{"formula": "Cd5SSe4", "sg": "I-4m2", "xc": "r2SCAN+D3(BJ)-ATM", "average volume per atom [A^3/atom]": 28}
{"formula": "O8 Sc4 Sn1", "sg": "C2/m", "xc": "r2SCAN meta-GGA", "average volume per atom [A^3/atom]": 14}
{"formula": "Ag1 Br1 O2 Sr2", "sg": "R-3m", "xc": "HSE06 hybrid DFT", "calculated band gap E_g [eV]": 4.2}
{"formula": "trigonal BaSi2", "case": "uniaxially strained by +1.2% along [0001]", "xc": "r2SCAN meta-GGA", "⟨ε_⊥⟩ [%]": -0.196}
{"formula": "Ca1 F1 Mg1 O4 P1", "sg": "C2/c", "xc": "HSE06 hybrid DFT", "formation energy [eV atom⁻¹]": -3.1}
{"formula": "Al1 Se1", "sg": "R-3m", "xc": "PET-OMAD-S+D3(BJ) (machine-learned potential)", "remark": "without LO-TO splitting", "highest phonon wavenumber at q = 0 (without LO–TO splitting) [1/cm]": 456}
{"formula": "Be1 Cd2 S1 Se2", "sg": "P3m1", "xc": "LAK", "remark": "doubtful: it includes the strain energy of another functional's geometry", "formation energy [eV atom⁻¹]": -0.8}
{"formula": "cubic GaAs", "case": "uniaxially strained by +1.2% along [111]", "xc": "Tersoff (force field)", "lowest optical-branch frequency at the BZ center (negative for an imaginary mode) [1/cm]": 345.9}
{"formula": "Cs2 Ge1 Hg1 Se4", "sg": "I-42m", "xc": "DFT (PBEsol)", "hole conductivity effective mass (directional harmonic mean) [m_0]": 0.611, "VRH shear modulus G [GPa]": 8.76, "aggregate Young's modulus Y (VRH) [GPa]": 23.06, "elastic stiffness c11 [GPa]": 33.98, "elastic stiffness c12 [GPa]": 11.86, "elastic stiffness c13 [GPa]": 7.58}
{"formula": "Br3 Cl1 Na4", "sg": "Pm-3m", "xc": "PET-MAD-S 1.6 (machine-learned potential)", "formation energy [eV atom⁻¹]": -1.9}
{"formula": "Bi1 In1 Se2", "sg": "R3m", "xc": "r2SCAN meta-GGA", "calculated min. direct gap [eV]": 0.757}
{"formula": "In2B2As3Sb", "sg": "Cm", "xc": "DFT-LDA", "remark": "doubtful: it includes the strain energy of another functional's geometry", "formation energy [eV atom⁻¹]": 0.2}